Simulation summary

## magnesium chromite (MgCr2O4) (space group Cmcm)
r2SCAN+U results
shortest Cr–O bond length: 1.95 Å
shortest Mg–O bond length: 2.02 Å

## CuZrTiO5 (space group P212121)
r²SCAN results
shortest Ti–O bond length: 1.84 Å
shortest Cu–O bond length: 1.92 Å
shortest Zr–O bond length: 2.09 Å

## Mg4B6O12Se (space group I-43m)
r²SCAN results
shortest B–O bond length: 1.48 Å
shortest Mg–O bond length: 1.96 Å
shortest Mg–Se bond length: 2.50 Å

## NASICON-type calcium zirconium phosphate
r²SCAN results
shortest P–O bond length: 1.52 Å
shortest Zr–O bond length: 2.02 Å
shortest Ca–O bond length: 2.45 Å

## LiAsF6·H2O (space group Imma)
r²SCAN results
shortest H–O bond length: 0.97 Å
shortest As–F bond length: 1.73 Å
shortest Li–F bond length: 2.03 Å

## Ge2Te3 (space group P-31m)
r2SCAN+rVV10 results
smallest germanium–germanium separation d_min: 2.41 Å
shortest Ge–Te bond length: 2.58 Å

## K3IrH6 (space group Fm-3m)
r²SCAN results
shortest Ir–H bond length: 1.67 Å
shortest K–H bond length: 2.50 Å

## alpha-zinc borate phosphate
r²SCAN results
shortest B–O bond length: 1.38 Å
shortest P–O bond length: 1.53 Å
shortest Zn–O bond length: 1.98 Å

## Sr2RhNbO6 (space group Fm-3m)
r²SCAN results
shortest Nb–O bond length: 1.97 Å
shortest Rh–O bond length: 2.01 Å
shortest Sr–O bond length: 2.81 Å

## Na2Ba2UO2S4 (space group P-1)
r²SCAN results
shortest U–O bond length: 1.90 Å
shortest Na–O bond length: 2.39 Å
shortest U–S bond length: 2.67 Å
shortest Ba–O bond length: 2.79 Å

## Ba2Cu2USe5 (space group C2/m)
r2SCAN+rVV10 results
shortest Cu–Se bond length: 2.42 Å
shortest U–Se bond length: 2.81 Å
shortest Ba–Se bond length: 3.18 Å

## La2MgCrO6 (space group C2/m)
r2SCAN+U results
shortest Cr–O bond length: 1.89 Å
shortest Mg–O bond length: 2.03 Å
shortest La–O bond length: 2.37 Å

## Er2Cu(SO4)2(TeO3)2 (space group P-1)
r²SCAN results
shortest S–O bond length: 1.46 Å
shortest Te–O bond length: 1.88 Å
shortest Cu–O bond length: 1.94 Å
shortest Er–O bond length: 2.24 Å

## Mn(NO3)2 (space group Pa-3)
r2SCAN+U results
shortest N–O bond length: 1.25 Å
shortest Mn–O bond length: 2.21 Å

## SmBi2O4I (space group P4/mmm)
r²SCAN results
shortest Bi–O bond length: 2.25 Å
shortest Sm–O bond length: 2.44 Å
shortest Bi–I bond length: 3.66 Å

## Bi3NbO7 (space group P-1)
r²SCAN results
shortest Nb–O bond length: 1.95 Å
shortest Bi–O bond length: 2.14 Å